At the the study of adsorption in HSE06+D4 (starting from r²SCAN's structures) level, a (10-10) slab of Ti6Al2C in P-3m1 shows an adsorption energy of H by HSE06+D4 of -1.38 eV.
According to the study of adsorption in HSE06+D4 (starting from r²SCAN's structures), a (10-10) slab of 2H-CuAlO2 has an adsorption energy of H by HSE06+D4 of 1.10 eV.
According to the study of adsorption in HSE06+D4 (starting from r²SCAN's structures), a (010) slab of Ba5Bi3O in Pnma has an adsorption energy of H by HSE06+D4 of -0.502 eV.
At the the study of adsorption in HSE06+D4 (starting from r²SCAN's structures) level, a (0001) slab of GaSiTe in R-3m shows an adsorption energy of H by HSE06+D4 of 1.90 eV.
According to the study of adsorption in HSE06+D4 (starting from r²SCAN's structures), the (3-2-12) surface of Ti6GaC in R-3 has an adsorption energy of H by HSE06+D4 of -1.15 eV, an adsorption energy of S by HSE06+D4 of -4.28 eV and an adsorption energy of H less that of S by HSE06+D4 of 3.13 eV.
According to the study of adsorption in HSE06+D4 (starting from r²SCAN's structures), the (110) surface of Nd3GaO6 in Cmc21 (remark: at this coverage) has an adsorption energy of H by HSE06+D4 of 0.69 eV.
At the the study of adsorption in HSE06+D4 (starting from r²SCAN's structures) level, a (001) slab of ZrGeSb in P4/nmm shows an adsorption energy of H by HSE06+D4 of -0.23 eV, an adsorption energy of OH by HSE06+D4 of 0.11 eV and an adsorption energy of H less that of OH by HSE06+D4 of -0.34 eV.
According to the study of adsorption in HSE06+D4 (starting from r²SCAN's structures), a (110) slab of TiNbC in Imma has an adsorption energy of H by HSE06+D4 of -1.07 eV.
According to the study of adsorption in HSE06+D4 (starting from r²SCAN's structures), a (001) slab of SrV4O10 in P-1 has an adsorption energy of H by HSE06+D4 of -1.00 eV.
At the the study of adsorption in HSE06+D4 (starting from r²SCAN's structures) level, a (11-20) slab of CdAlBiTe in R3m shows an adsorption energy of H by HSE06+D4 of 0.39 eV.
At the the study of adsorption in HSE06+D4 (starting from r²SCAN's structures) level, the (110) surface of Ag2BeSiSe4 in I-4 (remark: at this coverage) shows an adsorption energy of H by HSE06+D4 of 0.55 eV.
At the the study of adsorption in HSE06+D4 (starting from r²SCAN+rVV10's structures) level, the (100) surface of MgZn3Te4 in P-43m (remark: at this coverage) shows an adsorption energy of H by HSE06+D4 of 1.66 eV.